Simulation summary

According to HSE06 (relaxed in HSE06), H at an interstitial site in amorphous In-Mg oxide (In:Mg = 5:1 at. ratio) (145-atom supercell, sample 3) (remark: a learned potential made the glass; the activation energy is too high, to judge by measurements on In-Ga-Zn oxides) has a macroscopic migration barrier, highest saddle on the easiest long-range path minus deepest-site energy, q = +1 of 1.36 eV.
According to DD-PBE0, H interstitial in amorphous In-Sn-Zn-O (In:Sn:Zn = 4:1:1) (150-atom supercell, sample 4) (remark: a learned potential made the glass; the activation energy is too high, to judge by measurements on In-Ga-Zn oxides) has a macroscopic migration barrier, highest saddle on the easiest long-range path minus deepest-site energy, q = +1 of 1.25 eV.